First-principles data

* 1L CuInP2S6 (CuInP2S6 structure type), at -4% biaxial strain, relaxed from a polar start, dipole pointing up: DFT-LDA (remark: the same calculation in r2SCAN+rVV10 missed its lab check) height of the mobile cation above the layer's middle 1.382 Å